First-principles data

At the DFT-HSE06 level, La₂Mg₂Pd (I4/mmm, #139) (+1.5% biaxial strain in the (001) plane) (remark: without LO-TO splitting) shows an ω_max(Γ) of 211 cm⁻¹.

According to MGGAC, Se₂V (R3m, #160) (at 1 GPa) has a largest on-site spin moment of 1.152 Bohr magnetons.

According to MACE-MPA-0 (machine-learned potential), CGe₁₁ (P3m1, #156) has a ΔE_f of 0.22 eV/atom.

At the PBEsol+DMFT level, Ni6In2C (Fm-3m) shows a largest paramagnetic-state d-shell local moment at long times of 0.045 Bohr magnetons, an instantaneous d-shell moment (maximum over sites) of 1.012 Bohr magnetons and a m*/m_band of 1.341.

At the TASK level, Fr2MnI2Cl4 (I4/mmm) (+1% biaxial strain in the (001) plane, other dimensions held) shows a net spin moment of 0.33 Bohr magnetons per atom.

According to r2SCAN+D3(BJ), BrI₃O₄Y₄ (Cm, #8) has an atomic volume of 23.0 A^3/atom.

According to MS-PBEl, Cu₂Se₃Zr (C2/m, #12) has a calculated lowest direct bandgap of 0.625 eV.

At the DFT-PBEsol level, ordered Mg₀.₅Zn₀.₅O (P4̄m2, #115) (-2% biaxial strain in the (001) plane) (remark: without LO-TO splitting) shows an ω_max(Γ) of 630 cm⁻¹.

At the rVV10 level, Mo₂S₇SeTa₂ (P3m1, #156) shows a c33 of 55.34 GPa, a c44 of 16.22 GPa and a Poisson's ratio (Voigt–Reuss–Hill average) of 0.228.

According to SevenNet-l3i5 (machine-learned potential), GePb₂SSe₂ (Imm2, #44) (on the lattice of Pb2SnSSe2) has a lowest zone-center optical phonon frequency (negative if imaginary) of -112.7 cm⁻¹.

At the DFT-PBEsol level, CoFe₂Pt₂ (I4mm, #107) shows a polycrystalline transverse sound velocity of 2.525 km s⁻¹ and a Debye temperature from elastic constants of 359.6 K.

At the TM level, AlTa (P6̄m2, #187) shows an atomic volume of 16.9 A^3/atom.